Calculated properties

scalar-relativistic MP2 gives the La–Re pair (neutral atoms, isolated) (lowest electronic state found, relative to the separate atoms) (remark: not checked against measurements; lacks spin-orbit coupling, which matters here; far from CCSD(T), as second order isn't enough) a two-body interaction energy at 1.5 Å separation of 23.88 eV, a two-body interaction energy at 1.6 Å separation of 11.95 eV, a two-body interaction energy at 1.8 Å separation of -0.013 eV and a two-body interaction energy at 2 Å separation of -3.474 eV.

scalar-relativistic Hartree-Fock predicts that the Lu–Hg pair (neutral atoms, isolated) (lowest electronic state found, relative to the separate atoms) (remark: not checked against measurements) has a two-body interaction energy at 0.45 Å separation of 7533.6 eV, a two-body interaction energy at 0.5 Å separation of 5303.9 eV, a two-body interaction energy at 0.6 Å separation of 2685.4 eV, a two-body interaction energy at 0.7 Å separation of 1473.2 eV, a two-body interaction energy at 0.8 Å separation of 846.2 eV and a two-body interaction energy at 0.9 Å separation of 503.0 eV.

scalar-relativistic LDA gives the Re–Ir pair (neutral atoms, isolated) (lowest electronic state found, relative to the separate atoms) (remark: not checked against measurements; lacks spin-orbit coupling, which matters here) a two-body interaction energy at 1.1 Å separation of 172.6 eV, a two-body interaction energy at 1.2 Å separation of 102.5 eV, a two-body interaction energy at 1.3 Å separation of 59.35 eV, a two-body interaction energy at 1.4 Å separation of 32.63 eV, a two-body interaction energy at 1.5 Å separation of 16.24 eV and a two-body interaction energy at 1.6 Å separation of 6.269 eV.

scalar-relativistic MP2 predicts that the Ta–Pb pair (neutral atoms, isolated) (lowest electronic state found, relative to the separate atoms) (remark: not checked against measurements; lacks spin-orbit coupling, which matters here) has a two-body interaction energy at 2.2 Å separation of -0.896 eV and a two-body interaction energy at 2.4 Å separation of -1.046 eV.